DFT results

Compound & Symmetry & System & Method & Remark & Result \\
\hline
Nb3WO6 & P1 & - & SG4 & - & near-Fermi-level density of states (DOS, window half-width ≈ 0.4 eV) 0.620 states/eV per atom \\
NbPtSi & Pnma & - & HSE12 & - & near-Fermi-level density of states (DOS, window half-width ≈ 0.4 eV) 0.374 states/eV per atom \\
Nb12Al3Sn & Pmmm & neutral V_Nb defect (site 5 of 5), 32-atom cell & DFT (r2SCAN) & - & near-Fermi-level density of states (DOS, window half-width ≈ 0.4 eV) 1.017 states/eV per atom \\
SrScPt2Zn & I-4m2 & - & DFT-LDA & - & near-Fermi-level density of states (DOS, window half-width ≈ 0.4 eV) 0.541 states/eV per atom \\
Ta6SnAu & Pm-3 & - & DFT (PBEsol) & - & near-Fermi-level density of states (DOS, window half-width ≈ 0.4 eV) 1.180 states/eV per atom; mixing energy relative to Ta3Sn and Ta3Au in the Pm-3n structure 30.78 meV per atom \\
ordered Si0.5Ge0.125Sn0.375 & P3m1 & neutral Ge_Si defect (site 3 of 4), 32-atom cell & DFT (PBEsol) & - & near-Fermi-level density of states (DOS, window half-width ≈ 0.4 eV) 0.061 states/eV per atom \\
Co5B2P & Fmmm & Pd_Co defect (4-fold site), 1 in 20 & hybrid DFT (HSE06) & - & near-Fermi-level density of states (DOS, window half-width ≈ 0.4 eV) 0.180 states/eV per atom; spin polarization near the Fermi level 3.45 %; largest local magnetic moment (spin contribution) 1.700 μ_B \\
alpha′-CoFe & - & Nb_Co defect, 1 in 16 & DFT (r2SCAN) & - & near-Fermi-level density of states (DOS, window half-width ≈ 0.4 eV) 0.416 states/eV per atom; spin polarization near the Fermi level -31.03 %; M_tot per cell 73.69 μ_B; largest local magnetic moment (spin contribution) 3.121 μ_B \\
Ba2SrRuO6 & R-3 & - & HSE03 & not the ground state & near-Fermi-level density of states (DOS, window half-width ≈ 0.4 eV) 0.042 states/eV per atom; spin polarization near the Fermi level 98.47 %; largest local magnetic moment (spin contribution) 1.207 μ_B \\
IrPt7 & Fm-3m & neutral V_Ir defect, 32-atom cell & OFR2 & - & near-Fermi-level density of states (DOS, window half-width ≈ 0.4 eV) 1.545 states/eV per atom \\
Sc6ZrSe8 & I4/mmm & - & hybrid DFT (HSE06) & - & near-Fermi-level density of states (DOS, window half-width ≈ 0.4 eV) 0.468 states/eV per atom \\
Ag2La4HgSn & Pmmm & - & r²SCAN+rVV10+SOC & - & near-Fermi-level density of states (DOS, window half-width ≈ 0.4 eV) 0.888 states/eV per atom \\
Mo6C5 & C2/m & - & SOGGA & - & near-Fermi-level density of states (DOS, window half-width ≈ 0.4 eV) 0.594 states/eV per atom \\
Ti2OF5 & Imm2 & Sc substituting for Ti, 1 in 8 & hybrid DFT (HSE06) & doubtful: the cells may differ in a second way, such as a distortion that only some of them made, so their differences needn't come from the stated change & near-Fermi-level density of states (DOS, window half-width ≈ 0.4 eV) 0.000 states/eV per atom; largest local magnetic moment (spin contribution) 0.764 μ_B \\
ordered CuGa0.5Al1.5 & P-4m2 & Au_Cu defect, 1 in 8 & hybrid DFT (HSE06) & - & near-Fermi-level density of states (DOS, window half-width ≈ 0.4 eV) 0.247 states/eV per atom \\
Ti3GaN2 & P6_3/mmc & neutral B_i defect, 48-atom cell & DFT (r2SCAN) & - & near-Fermi-level density of states (DOS, window half-width ≈ 0.4 eV) 0.422 states/eV per atom \\
ScCu8Sn3 & P3m1 & - & r²SCAN+SOC & - & near-Fermi-level density of states (DOS, window half-width ≈ 0.4 eV) 0.348 states/eV per atom \\
D019 Ti3In & P63/mmc & Zr substituting for In, 25% Zr & WC & - & near-Fermi-level density of states (DOS, window half-width ≈ 0.4 eV) 1.292 states/eV per atom \\
ZrTaSe2Te2 & P-3m1 & - & HSE06+D3(BJ) & - & near-Fermi-level density of states (DOS, window half-width ≈ 0.4 eV) 0.327 states/eV per atom \\
LaCoC2 & Amm2 & Rh substituting for Co, 1 in 8 & MGGAC & - & near-Fermi-level density of states (DOS, window half-width ≈ 0.4 eV) 0.377 states/eV per atom \\
SrMg6AlIn & P4mm & - & optB88-vdW & - & near-Fermi-level density of states (DOS, window half-width ≈ 0.4 eV) 0.421 states/eV per atom \\
Ba2La4Sb3O2 & I4/mmm & neutral B interstitial, 33-atom cell & DFT (PBEsol) & - & near-Fermi-level density of states (DOS, window half-width ≈ 0.4 eV) 0.458 states/eV per atom \\
mitrofanovite Pt3Te4 & R-3m & Re_Pt defect (next to 3 Pt and 3 Te), 1 in 12 & DFT (r2SCAN) & - & near-Fermi-level density of states (DOS, window half-width ≈ 0.4 eV) 0.343 states/eV per atom \\
Ni2Sn2Sb & P-1 & Bi_Sb defect, 1 in 6 & DFT (PBEsol) & - & near-Fermi-level density of states (DOS, window half-width ≈ 0.4 eV) 0.458 states/eV per atom \\